compound & system & method & remark & result \\
\hline
single oxygen vacancy with 2 extra H near the amorphous HfO2/amorphous SiO2 heterointerface (model 2) & at a depth of 0.3 Å in amorphous HfO2 from interface 1 & HISS & one site in one model; a metastable level in HSE06; includes a wider rearrangement of the stack; its depth differs with its charge; the same calculation in HSE06 missed its lab check & trap energy ET − EV for the +2/+1 transition, with respect to the a-HfO2 valence band 5.34 eV \\
interstitial hydrogen near the interface between amorphous HfO2 and the underlying amorphous Al2O3 & amorphous Al2O3 layer, 1.1 Å away from interface 1, bonded to 1 oxygen when the charge is +1, and to 1 aluminum and 1 hafnium when it is -1 & HISS & one site in one model; a metastable level in HSE06; the same calculation in HSE06 missed its lab check & trap energy ET − EV for the 0/-1 transition, with respect to the a-HfO2 valence band 2.65 eV \\